First-principles data

With PBEsol ΔSCF on r2SCAN+rVV10 geometries, we obtain for an O atom (bonded to H, and to 3 Mo of the surface) of intact adsorbed OH on (110) surface of molybdenum with a 2×1 superstructure of oxygen in threefold hollows at half-monolayer coverage (θ = 0.89 nm⁻²) (remark: not checked against measurements) an O 1s BE shift from O with 2 bonded H neighbors in H₂O vapor (WF of the adsorbate-free surface added) of -2.50 eV.

Calculations on an O atom (in ClMoO2; bonded to Mo, and to 2 W of the surface) of the adsorbed product of the step MoO2Cl2 → MoO2Cl* + Cl* on bare W(110) (coverage 0.88 per nm²) with RPBE ΔSCF on r2SCAN+rVV10 geometries (remark: not checked against measurements; the product may have lower forms) yield an O 1s CLS vs. Mo-bonded O in gas-phase MoO₂Cl₂ (WF of the adsorbate-free surface added) of -2.90 eV.